We ran LAK on r²SCAN geometries on an O atom (bonded to 2 In and 1 Ga; 3.15 Å from the defect) at interstitial H (charge -1; as H on metal; nearest metals In at 1.7 Å, Zn at 2.8 Å, Ga at 3.6 Å and Ga at 3.8 Å) in amorphous InGaZnO4 of low density (4.75 g/cm³) (remark: such values missed their lab check; a learned potential made the glass; usually not the lowest form at this charge) and found that its nuclear quadrupole coupling constant C_Q of ¹⁷O is 4.89 MHz.